{"formula": "monoclinic Ni3Pt2O8", "sg": "C2/m", "xc": "r²SCAN+U", "atomic volume [A^3/atom]": 11.5}